Calculated properties

Within MEAM (force field), Ni3CoMn4 in Fmm2 (remark: not the ground state) is found to have a volume of 12 Å³ per atom.
Within r2SCAN meta-GGA, Al6W5 in Cmmm is found to have a volume of 15 Å³ per atom.